First-principles data

In experiments on Sn (white tin, I41/amd), the work function is 4.4 eV.
Q: What does HSE12 give for the hcp tin(0001) surface (P6_3/mmc, #194) (slab thickness = 5.3 Å) (remark: doubtful)?
A: The work function φ is 4.24 eV.

Q: What does PET-MAD-S 1.6+D3(BJ) (machine-learned potential) give for Sr2ZnNBi (P2_1/m, #11)?
A: The Voigt–Reuss–Hill shear modulus is 28.40 GPa, the Young's modulus E in the Hill approximation is 70.91 GPa, the Poisson's ratio (Voigt–Reuss–Hill average) is 0.249, the longitudinal wave speed c_L in a polycrystal is 3.730 km/s, the transverse acoustic velocity v_T in polycrystalline form is 2.158 km/s and the Debye temperature Θ_D from the average sound velocity is 243.1 K.

Task: estimate the HSE06 result for Pb2HgSnSe4 (P2/m, #10) (remark: doubtful: the cells may differ in a second way, such as a distortion that only some of them made, so their differences needn't come from the stated change).
Answer: calculated energy gap 0.00 eV

Q: What does PBEsol give for NbMo17C9 (Cm)?
A: The mean density of states in a window of roughly ±0.4 eV centred on E_F is 0.620 states/eV per atom.

Task: estimate the MACE-MPA-0 (machine-learned potential) result for TiRu4SiGe2 (Pmmm).
Answer: bulk modulus B 264 GPa

Q: What does r²SCAN-L give for a neutral Al-on-Cu antisite in ScCu2Al (Fm-3m) (32-atom cell, from the pure elements) (remark: doubtful: it includes the strain energy of another functional's geometry)?
A: The formation energy E_f is 0.23 eV.

Task: estimate the HSE06 result for Ge2BiSb3Se8 (Pm, #6).
Answer: calculated energy gap 0.37 eV

Task: estimate the PET-OMAD-S (machine-learned potential) result for the V3Zn3Al(0001) surface (P6_3/m, #176) (slab thickness = 10.9 Å).
Answer: specific surface energy 1.77 J/m2

Task: estimate the sX-LDA result for FrAsSe3 (P2_1, #4).
Answer: calculated energy gap 1.85 eV

Task: estimate the HSE06 result for the (11-20) surface of Ba2AuCuAs2 (P-6m2) (8.8 Å film) (remark: doubtful: it includes the strain energy of another functional's geometry).
Answer: specific surface energy 0.64 J/m2

Q: What does r²SCAN give for La3Ag2 (Fmmm, #69)?
A: The volume is 29.6 Å^3/atom.

Q: What does r²SCAN give for a neutral Ca-on-Y antisite in CaYIr2Ga (C2) (35-atom cell, from the pure elements)?
A: The formation energy E_f is 0.78 eV.

Q: What does r²SCAN+rVV10 give for the Rb2MnI6(111) surface (Fm-3m, #225) (slab thickness = 6.4 Å)?
A: The magnetic moment per atom is 0.33 μB/atom.

Task: estimate the OFR2 result for Nb2MoRu (Fm-3m, #225).
Answer: mean density of states in a window of roughly ±0.4 eV centred on E_F 0.508 states/eV per atom

Q: What does r²SCAN give for a neutral He_i center in Li9NS3 (Pm-3m, #221) (supercell of 52 atoms)?
A: The maximum host-atom displacement Δr_max is 0.040 Å.

Q: What does N12 give for a Cl_Se center in Cu2HgSnS3Se (Cm, #8) (site fraction 1/4)?
A: The ΔE_sub is 0.19 eV.